| formula | space group | system | functional | computed band-gap energy [eV] |
|---|---|---|---|---|
| CsK2Br3 | Immm | - | HISS | 5.9 |
| orthorhombic WSi2C3(010) surface | Imm2, orthorhombic | 19.1 Å thick layer | r2SCAN | 0.0 |
| rhombohedral CuAgCo2(11-20) surface | R3m, rhombohedral | 6.5 Å thick layer | HSE12s | 0.0 |
| tetragonal AuRh2Hf2(101) surface | P4/mbm, tetragonal | 10.3 Å thick layer | HSE06 | 0.0 |
| orthorhombic W3NbTa2(010) surface | Cmmm, orthorhombic | 13.6 Å thick layer | r2SCAN | 0.0 |
| Pb2Sn2SeTe3 | C2/m | - | r2SCAN | 0.4 |
| Cu3Au-type Pt3Cr(311) surface | - | 5.8 Å thick layer | HSE06 | 0.0 |
| hexagonal Ru3Cr | P-6m2, hexagonal | - | vdW-DF-cx | 0.0 |
| orthorhombic TiSc2O5(001) surface | Cmcm, orthorhombic | 20.0 Å thick layer | HSE06 | 5.0 |
| trigonal RbGeO6I(11-20) surface | P312, trigonal | 10.1 Å thick layer | HSE06 | 2.9 |
| hexagonal TiSiO4(10-10) surface | P6_3mc, hexagonal | 4.8 Å thick layer | r2SCAN+rVV10 | 1.1 |
| tetragonal GaCd2LiSe4 | I-42m, tetragonal | - | B1WC | 2.3 |